Simulation summary

orthorhombic ZrSi2 in Cmcm, orthorhombic, Re(i) migration, axis convention c < a < b; r2SCAN; QTAIM (Bader) net atomic charge of Re at the saddle point -1.10 e; μ(Re) at the transition state 0 μ_B; saddle-point relaxation volume 17.9 Å³; nearest rhenium-silicon distance at the transition state 2.33 Å; nearest rhenium-zirconium distance at the transition state 2.80 Å
single Re atom on freestanding 1H-MoSe2 monolayer with one Se vacancy in the top Se layer, as adsorbed, bottom-side approach; r2SCAN+rVV10; q_Bader(Re) 0.48 e; μ_Re (Hirshfeld) 4.79 μ_B; spin moment of the whole cell (N↑ − N↓) 7 μ_B; distance of closest approach between Re and Se atoms 2.61 Å